First-principles data

| Compound | Symmetry | Functional | Result |
|---|---|---|---|
| Al2TiSi | I4/mmm | r2SCAN | bare Drude plasma energy 3.79 eV; minimum Drude plasma frequency over polarization directions 3.69 eV; energy of the lowest plasmon mode 17.81 eV; solar energy absorption of an opaque layer 43 %; daylight transmittance of a 10 nm film 14 %; width of the hyperbolic region 0.00 eV |
| TiWNi6 | P-6m2 | r2SCAN | bare Drude plasma energy 3.13 eV; energy of the lowest plasmon mode 15.52 eV; solar energy absorption of an opaque layer 37 %; daylight transmittance of a 10 nm film 9 %; width of the hyperbolic region 0.00 eV; average interband contribution to Im(ε) in the 800–2500 nm range 40 |
| Al3Ag2 | P-1 | r2SCAN | bare Drude plasma energy 7.44 eV; minimum Drude plasma frequency over polarization directions 7.05 eV; energy of the lowest plasmon mode 14.76 eV; −ε′/ε″ (633 nm) 1.3; solar energy absorption of an opaque layer 18 %; daylight transmittance of a 10 nm film 18 % |
| Am2NpO6 | P-3m1 | r2SCAN+U | bare Drude plasma energy 1.99 eV; minimum Drude plasma frequency over polarization directions 1.49 eV; energy of the lowest plasmon mode 15.67 eV; solar energy absorption of an opaque layer 77 %; daylight transmittance of a 10 nm film 80 %; width of the hyperbolic region 0.00 eV |
| CuPt4Sr2Ge3 | P-4m2 | r2SCAN | bare Drude plasma energy 4.53 eV; minimum Drude plasma frequency over polarization directions 3.42 eV; energy of the lowest plasmon mode 13.94 eV; −ε′/ε″ (633 nm) 0.56; solar energy absorption of an opaque layer 39 %; daylight transmittance of a 10 nm film 38 % |
| CuLaGe | P-6m2 | r2SCAN | bare Drude plasma energy 2.43 eV; minimum Drude plasma frequency over polarization directions 1.76 eV; energy of the lowest plasmon mode 13.14 eV; solar energy absorption of an opaque layer 51 %; daylight transmittance of a 10 nm film 33 %; width of the hyperbolic region 0.00 eV |
| ZrFePt2 | P4/mmm | r2SCAN | bare Drude plasma energy 4.12 eV; minimum Drude plasma frequency over polarization directions 3.86 eV; energy of the lowest plasmon mode 13.88 eV; solar energy absorption of an opaque layer 44 %; daylight transmittance of a 10 nm film 14 %; width of the hyperbolic region 0.00 eV |
| Ga5Co2Ti | I4/mmm | r2SCAN | bare Drude plasma energy 3.00 eV; minimum Drude plasma frequency over polarization directions 2.43 eV; energy of the lowest plasmon mode 15.96 eV; solar energy absorption of an opaque layer 46 %; daylight transmittance of a 10 nm film 17 %; width of the hyperbolic region 0.00 eV |
| Li15Si4 | I-43d | r2SCAN | bare Drude plasma energy 1.70 eV; energy of the lowest plasmon mode 12.50 eV; solar energy absorption of an opaque layer 58 %; daylight transmittance of a 10 nm film 34 %; average interband contribution to Im(ε) in the 800–2500 nm range 13 |
| Zr5Zn4Si4 | I4/m | r2SCAN | bare Drude plasma energy 2.71 eV; minimum Drude plasma frequency over polarization directions 2.53 eV; energy of the lowest plasmon mode 17.04 eV; solar energy absorption of an opaque layer 46 %; daylight transmittance of a 10 nm film 23 %; width of the hyperbolic region 0.00 eV |
| BiHf3 | Cmcm | r2SCAN | bare Drude plasma energy 3.23 eV; minimum Drude plasma frequency over polarization directions 3.07 eV; energy of the lowest plasmon mode 17.08 eV; solar energy absorption of an opaque layer 46 %; daylight transmittance of a 10 nm film 23 %; width of the hyperbolic region 0.00 eV |
| Ga5InZn | P4/mmm | r2SCAN | bare Drude plasma energy 9.16 eV; minimum Drude plasma frequency over polarization directions 8.56 eV; energy of the lowest plasmon mode 13.03 eV; −ε′/ε″ (633 nm) 1.8; solar energy absorption of an opaque layer 13 %; daylight transmittance of a 10 nm film 10 % |